compound; symmetry; functional; formation energy from the elements [eV atom⁻¹]
Cd3Hg5S6Se2; P3m1; MACE-MPA-0 (machine-learned potential); -0.3